Calculated properties

Compound & System & Functional & Remark & ΔE_ads (negative for stable adsorption) [eV] \\
\hline
Ru(chd)(CO)3 adsorbed on Ru(10-15) precovered with 5.9 NH per nm² & 1.69 nm² cell, chd: 1,3-cyclohexadiene & optB88-vdW//rev-vdW-DF2 & the same calculation in rev-vdW-DF2 missed its lab check on clean surfaces; the layer rearranges into a higher form than its reference, and a lower one may exist; an adsorbed state may be short-lived; the search may have missed a lower arrangement of the layer & -2.75 \\